Simulation summary

compound & space group & functional & calculated E$_g$ [eV] \\
\hline
HfLa$_2$ & Immm & r2SCAN & 0.00 \\